Calculated properties

Formula  Symmetry  Functional  V/N [Å³/atom]
Li$_3$Mo$_8$O$_{32}$Pr$_4$Sc  No. 5  r2SCANh  12.8
Sr4AgScTe2O12  P-1  DFT-r2SCAN  13.6